DFT results

ScSbNi₂O₆ (R3, rhombohedral), (112̄0) in-plane biaxial strain of -1.5%
functional: PBEsol+U
remark: not the ground state
net spin moment: 0.40 μB per atom

HgCd₄SeTe₄ (R3m, rhombohedral), (0001) in-plane biaxial strain of +1.5%
functional: LDA
volume: 32.9 Å^3/atom

SeO₂ (P4₂/mbc, tetragonal)
functional: evGW0@PBEsol
theoretical smallest valence-to-conduction band gap at the same k-point: 5.901 eV

Au₂In₃Sb (P4̄m2, tetragonal)
functional: PET-OMat-S (machine-learned potential)
volume: 25.3 Å^3/atom

Hg₂Cd₂S₃Te (R3m, rhombohedral)
functional: vdW-DF3-opt2
volume: 28.1 Å^3/atom

Cd₂HgSe₃ (Cc, monoclinic), under biaxial strain of +1.5% in the (001) plane, other dimensions fixed
functional: HSEsol
theoretical bandgap energy: 0.77 eV

La₂TaNb₃Ru₆ (I4mm, tetragonal)
functional: PBEsol
bulk modulus B: 147 GPa

CaLaPtCu (Amm2, orthorhombic)
functional: SevenNet-0 (machine-learned potential)
Hill-averaged shear modulus G_H: 15.10 GPa
E_Hill: 41.66 GPa
isotropic Poisson ratio (VRH): 0.380
longitudinal wave speed c_L in a polycrystal: 3.216 km s⁻¹
S-wave velocity of the polycrystalline material: 1.416 km s⁻¹
Θ_D (elastic): 164.7 K